Simulation summary

triclinic NaAlSnTe3Se (space group P1, no. 1); DFT-r2SCAN (remark: doubtful); orientationally averaged effective hole mass (harmonic average): 1.130 m0
orthorhombic K2PtSe2 (space group Cmc21, no. 36); DFT-r2SCAN (remark: doubtful); orientationally averaged effective hole mass (harmonic average): 2.252 m0